Calculated properties

| Crystal | System | Theory | Remark | Result |
|---|---|---|---|---|
| C diffusion into the Al-terminated γ-TiAl(110) surface | indices of the four-atom cell, 1.5 C atoms/nm², from its most stable site on the surface to that up to 2.15 Å deep | rev-vdW-DF2 + harmonic transition-state theory | not checked against measurements | log10 of the rate constant in s⁻¹ (200 °C) -0.2; log10 of the rate constant in s⁻¹ (300 °C) 2.1; log10 of the rate constant in s⁻¹ (400 °C) 3.8 |
| N in-diffusion at Al-terminated Al3Ti(110) | θ_N = 5.7 nm⁻² (4 atoms/cell), least-bound adatom, IS: lowest on-surface minimum, FS: lowest subsurface minimum at depth ≤ 2.15 Å, rest of the adlayer still adsorbed | BEEF-vdW + harmonic transition-state theory on rescaled rev-vdW-DF2 geometries and vibrations | not checked against measurements | log10 of the rate constant in s⁻¹ (200 °C) 8.5; log10 of the rate constant in s⁻¹ (300 °C) 9.3; log10 of the rate constant in s⁻¹ (400 °C) 9.8 |
| diffusion of subsurface B toward the stepped Rh(211) surface | absorbed B (up to 2.15 Å deep) to adsorbed, each in its lowest-energy site, 1.4 atoms/nm² | rev-vdW-DF2 + harmonic transition-state theory | not checked against measurements | log10 of the rate constant in s⁻¹ (200 °C) 7.6; log10 of the rate constant in s⁻¹ (300 °C) 8.6; log10 of the rate constant in s⁻¹ (400 °C) 9.3 |
| out-diffusion of fluorine at the (10-11) face of ruthenium | 1.5 F atoms/nm², from the lowest-energy site at a depth of 2.15–4.3 Å to the lowest-energy site within 2.15 Å below the surface | rev-vdW-DF2 + harmonic transition-state theory | not checked against measurements; metastable, as a structure with a displaced host atom lies lower; the saddle leads to a state with a displaced host atom | log10 of the rate constant in s⁻¹ (200 °C) 6.6; log10 of the rate constant in s⁻¹ (300 °C) 7.8; log10 of the rate constant in s⁻¹ (400 °C) 8.6 |
| Si2N2O in non-crystalline form | reaction Si-N + H2S → Si-SH + H-N of one molecule with one Si-N bond, for a single 1.72 Å bond selected for its low transition-state energy, attacked Si coordinated by 1 O and 3 N, leaving N by 3 Si at 87° and 122° to that bond | transition-state theory on r2SCAN+rVV10 | not checked against measurements; a learned potential made the glass; may be several orders of magnitude too high; rough, as the saddle's unstable mode wasn't resolved; the attacked bond doesn't fully break; no tunnelling or back reaction | log10 of the rate constant in s⁻¹ (once the molecule is beside the bond, 25 °C) -1.9; log10 of the rate per bond in s⁻¹ (in equilibrium with the gas at 1 bar, 25 °C) -17.3 |
| outward migration of oxygen at the Si/Ti-terminated (210) surface of TiSi | axes b < c < a, 1.0 O atoms/nm², from its most stable site up to 2.15 Å deep to that on the surface | rev-vdW-DF2 + harmonic transition-state theory | not checked against measurements; a host atom moved far off its site | log10 of the rate constant in s⁻¹ (200 °C) 5.7; log10 of the rate constant in s⁻¹ (300 °C) 6.9; log10 of the rate constant in s⁻¹ (400 °C) 7.8 |
| silicon-rich amorphous SiN:H network in which H makes up 13% of the atoms (Si52N56H16 cell) | reaction Si-Si + H2 → Si-H + H-Si of one molecule with one Si-Si bond, one representative reaction site, Si(a)–Si(b) = 2.37 Å, attacked Si(a) bonded to 1 H, 2 N, 1 Si, leaving Si(b) bonded to 2 N, 2 Si, ∠Si(a)–Si(b)–X = 105°, 115°, 124° | transition-state theory on r2SCAN+rVV10 | not checked against measurements; the glass is a bond-switching model; other bonds change too; may be several orders of magnitude too high; the highest of 2 saddles; rough, as the saddle's unstable mode wasn't resolved; a higher saddle may lie on the way; no tunnelling or back reaction | log10 of the rate constant in s⁻¹ (once the molecule is beside the bond, 25 °C) 4.3; log10 of the rate per bond in s⁻¹ (in equilibrium with the gas at 1 bar, 25 °C) -32.7 |
| amorphous Nb2O5 | reaction Nb-O + CH3OH → Nb-OCH3 + H-O of one molecule with one Nb-O bond, at one 1.8 Å bond picked for a low product, with the attacked Nb bonded to 5 O, and the leaving O to 2 Nb at an angle of 142° to the bond | transition-state theory on r2SCAN+rVV10 | not checked against measurements; a learned potential made the glass; other bonds change too; may be several orders of magnitude too high; the search is unsure in glasses with a metal; the attacked bond doesn't fully break; no tunnelling or back reaction | log10 of the rate constant in s⁻¹ (once the molecule is beside the bond, 25 °C) -0.8; log10 of the rate per bond in s⁻¹ (in equilibrium with the gas at 1 bar, 25 °C) -2.6 |
| amorphous ZrSiO4 | reaction Si-O + NH3 → Si-NH2 + H-O of one molecule with one Si-O bond, at one 1.64 Å bond picked as typical, with the attacked Si bonded to 4 O, and the leaving O to 1 Si and 2 Zr at angles of 113° and 132° to the bond | transition-state theory on r2SCAN+rVV10 | not checked against measurements; a learned potential made the glass; other bonds change too; the search is unsure in glasses with a metal; includes the molecule's move from another atom, where it may react more easily; rough, as the saddle's unstable mode wasn't resolved; no tunnelling or back reaction | log10 of the rate constant in s⁻¹ (once the molecule is beside the bond, 400 °C) -11.6; log10 of the rate constant in s⁻¹ (once the molecule is beside the bond, 900 °C) -1.5 |
| HfSiO4 in non-crystalline form | reaction Si-O + HCl → Si-Cl + H-O of one molecule with one Si-O bond, one representative site, d(Si–O) = 1.62 Å, ∠Si–O–Si = 138°, attacked Si bound to 4 O, leaving O to 2 Si | transition-state theory on r2SCAN+rVV10 | not checked against measurements; a learned potential made the glass; other bonds change too; the search is unsure in glasses with a metal; includes the molecule's move from another atom, where it may react more easily; rough, as the saddle's unstable mode wasn't resolved; the attacked bond doesn't fully break; no tunnelling or back reaction | log10 of the rate constant in s⁻¹ (once the molecule is beside the bond, 400 °C) 5.9; log10 of the rate constant in s⁻¹ (once the molecule is beside the bond, 900 °C) 8.9 |
| H out-diffusion at the Si/Ti-terminated C54-TiSi2(131) surface | axes a < b < c, the most weakly bound atom of an adsorbed layer of 9.5 H atoms/nm² (7 per cell), with the others left on the surface, from its most stable site up to 2.15 Å deep to that on the surface, no tunneling | BEEF-vdW + harmonic transition-state theory on rescaled rev-vdW-DF2 geometries and vibrations | not checked against measurements | log10 of the rate constant in s⁻¹ (200 °C) 11.2; log10 of the rate constant in s⁻¹ (300 °C) 11.5; log10 of the rate constant in s⁻¹ (400 °C) 11.8 |
| borophosphosilicate glass with a 3:2:14 molar ratio of boron to phosphorus to silicon (model composition Si28B6P4O75) | reaction B-O + CH3OH → B-OCH3 + H-O of one molecule with one B-O bond, one site chosen for a low-lying TS, bond length 1.38 Å, attacked B neighbors: 3 O, leaving O neighbors: 1 B + 1 Si, B–O–Si angle: 127° | transition-state theory on r2SCAN+rVV10 | not checked against measurements; the glass is a bond-switching model; may be several orders of magnitude too high; no tunnelling or back reaction | log10 of the rate constant in s⁻¹ (once the molecule is beside the bond, 25 °C) -2.1; log10 of the rate per bond in s⁻¹ (in equilibrium with the gas at 1 bar, 25 °C) -2.2 |